Eu2AgTe4 [P-4m2] was studied in r²SCAN+rVV10, where its on-site magnetic moment m_Eu equals 6.79 μ_B.

Within r²SCAN+U, LiNpClF4 [C2/m] is found to have an on-site magnetic moment m_Np of 2.54 μ_B.

Within r2SCAN, TlCuPuS3 [Cmcm] is found to have an on-site magnetic moment m_Cu of -0.11 μ_B and an on-site magnetic moment m_Pu of 4.13 μ_B.

Within r2SCAN, Pd3PtAu2 [P4/mmm] is found to have an on-site magnetic moment m_Pt of 0.45 μ_B.

Within r²SCAN+U, NiAu2ScO6 [C2/c] is found to have an on-site magnetic moment m_Ni of 1.55 μ_B and an on-site magnetic moment m_Au of -0.08 μ_B.

Na2TlPuI6 [R3] was studied in r²SCAN+rVV10, where its on-site magnetic moment m_Pu equals 4.93 μ_B.

Ti4Ni2Pd3 [C2/m] was studied in r2SCAN, where its on-site magnetic moment m_Ni equals 0.06 μ_B.

Within r2SCAN, Ba2Cu2F7 [P-1] is found to have an on-site magnetic moment m_Cu of 0.42 μ_B.

WFe3 [Immm] was studied in r2SCAN, where its on-site magnetic moment m_W equals -0.50 μ_B.

Y2NiIr4Ge3 [P-4m2] was studied in r2SCAN, where its on-site magnetic moment m_Ni equals 0.35 μ_B.

Mg2Ni6B [Fm-3m] was studied in r2SCAN, where its on-site magnetic moment m_Ni equals 0.12 μ_B.

Within r2SCAN, W2Mn21C6 [Fm-3m] is found to have an on-site magnetic moment m_W of -0.37 μ_B.

Within r²SCAN+U+rVV10, PbInVCl6 [P312] is found to have an on-site magnetic moment m_V of 1.77 μ_B.

Within r²SCAN+rVV10, CsEuAg2Te4 [P4mm] is found to have an on-site magnetic moment m_Eu of 6.80 μ_B.

MnPdAu2 [P4/mmm] was studied in r2SCAN, where its on-site magnetic moment m_Mn equals 4.22 μ_B, its on-site magnetic moment m_Pd equals 0.04 μ_B and its on-site magnetic moment m_Au equals 0.07 μ_B.

Within r2SCAN, FeRhPd2 [Pmmn] is found to have an on-site magnetic moment m_Fe of 3.45 μ_B, an on-site magnetic moment m_Rh of 1.07 μ_B and an on-site magnetic moment m_Pd of 0.43 μ_B.